Simulation summary

crystal	space group	case	experiment	method	remark	net moment [μB/atom]
tetragonal lithium cobalt niobium oxide LiCoNbO₄	P4₃22	-	-	DFT-PBEsol	-	0.4
tetragonal sodium manganese oxide Na₆MnO₅	I4mm	-	-	DFT (r2SCAN)	-	0.2
Pb2TiCrO6	P4/mmm	-	-	DFT-PBE	-	0.2
orthorhombic VCuSSe	Pmm2	-	-	TPSS	-	0.5
rhombohedral bismuth iron oxide BiFeO₃	R3c	(0001) plane strained biaxially by -1.5%	BiFeO3 (perovskite): saturation moment per atom = 0.01 μB (in a saturating field, 5 K, weak ferromagnetism of canted antiferromagnet, epitaxial film, SQUID magnetometry)	PBE+U	not the ground state	1.0
orthorhombic chromium niobium sulfide CrNbS₄	Cmmm	ferromagnetic (110) planes stacked antiferromagnetically	-	DFT (r2SCAN)	-	0.0
tetragonal MoO₂	-	-	-	DFT-PBEsol	-	0.6
Mn3Ge	P63/mmc	-	Mn3Ge (D0_22, I4/mmm): saturation moment per atom = 0.23 μB (298 K, composition Mn3.4Ge)	DFT (r2SCAN)	-	2.6